LaVSn3 in P63/mmc by r²SCAN => wavelength of the dip in R(λ) 580 nm, reflectance R(λ_dip) 57 %
tetragonal TaMnPt2 in P4/mmm, No. 123 by r²SCAN => wavelength of the dip in R(λ) 410 nm, reflectance R(λ_dip) 53 %
orthorhombic NbNiCu in Imm2, No. 44 by r²SCAN => wavelength of the dip in R(λ) 570 nm, reflectance R(λ_dip) 53 %
orthorhombic MgPdPtCu in Pmmm, No. 47 by r²SCAN => wavelength of the dip in R(λ) 740 nm, reflectance R(λ_dip) 55 %
orthorhombic CrCoRh2 in Pmmm, No. 47 by r²SCAN => wavelength of the dip in R(λ) 410 nm, reflectance R(λ_dip) 60 %
Ag15InAl4 in P4/mmm by r²SCAN => wavelength of the dip in R(λ) 690 nm, reflectance R(λ_dip) 76 %
V4Fe3Ru in P4/mmm by r²SCAN => wavelength of the dip in R(λ) 630 nm, reflectance R(λ_dip) 51 %
cubic ZrNiPdZn in F-43m, No. 216 by r²SCAN => wavelength of the dip in R(λ) 690 nm, reflectance R(λ_dip) 37 %
tetragonal Y2AuIn in P4/mmm, No. 123 by r²SCAN => wavelength of the dip in R(λ) 450 nm, reflectance R(λ_dip) 49 %
cubic KB6 in Pm-3m, No. 221 by r²SCAN => wavelength of the dip in R(λ) 550 nm, reflectance R(λ_dip) 0.0 %
MgCu2-type ZrFe2 by r²SCAN => wavelength of the dip in R(λ) 400 nm, reflectance R(λ_dip) 48 %
Cu2Co3PdSe8 in R3m by r²SCAN => wavelength of the dip in R(λ) 700 nm, reflectance R(λ_dip) 47 %